compound & symmetry & case & functional & formation enthalpy [eV] \\
\hline
Ba4Sr5Ir & I4/mmm & neutral Ba vacancy, 30-atom cell, from the pure elements & DFT (PBEsol) & 0.99 \\